Computed values

| Crystal | Space group | System | Functional | Result |
|---|---|---|---|---|
| Li1 Mg2 Ni1 | #123 | - | DFT (PBEsol) | resistivity–mean free path product in the basal plane 9.259 10⁻¹⁶ Ω m²; c-axis resistivity scaling figure of merit (ρ<sub>0λ</sub>) 10.59 10⁻¹⁶ Ω m²; ν<sub>H</sub> 0.269; polycrystalline longitudinal sound velocity 5.676 km s⁻¹; transverse acoustic velocity v<sub>T</sub> in polycrystalline form 3.193 km s⁻¹; Debye temperature (elastic) 423.6 K |
| ordered MnSe<sub>0.125</sub>Te<sub>0.875</sub> | #156 | with the lattice vectors of Zn<sub>8</sub>SeTe<sub>7</sub> | r2SCAN meta-GGA | mean nearest-neighbor separation 2.613 Å; ⟨d<sub>NN</sub>⟩ (Mn site, 4-fold coordination) 2.628 Å |